Task: estimate the r2SCAN+rVV10 result for a film of ScSe(100) [Fm-3m] on K2Se(111) [Fm-3m] (remark: this method failed a lab check: work of separation).
Answer: work of separation 0.236 J/m²

Q: What does r2SCAN+rVV10 give for a film of WC(11-20) [P-6m2] on TiSi(001) [Pnma], fit 3?
A: The work of separation is 3.71 J/m², the shortest distance across is 1.96 Å and the contact potential is 0.943 eV.